Calculated properties

Crystal & System & Method & Remark & Transition level above valence band of amorphous Si3N4 (-2/-3) [eV] \\
\hline
interstitial N near the interface of SiO2 on Si3N4 & 1.2 Å into the amorphous SiO2 from interface 1, bonded to 1 N at charge +3, bonded to 3 Si at charge -3 & HISS & one site in one model; a metastable level in HSE06; includes a wider rearrangement of the stack; the defect moves or rebonds away from this site; not converged with the cell's size; the same calculation in HSE06 missed its lab check & 2.34 \\